First-principles data

Task: estimate the LDA result for Co (I4/mmm).
Answer: theoretical bandgap energy 0.0 eV
In experiments on Co (phase not stated), the band gap is 0 eV (a metal, no gap).